Simulation summary

* monoclinic Al2 O7 Ti2 [C2/m]: r2SCAN calculated band gap Eg 3.5 eV
* trigonal Os5 Si1 V3 [P3m1]: r2SCAN net magnetization 0.0 μB per atom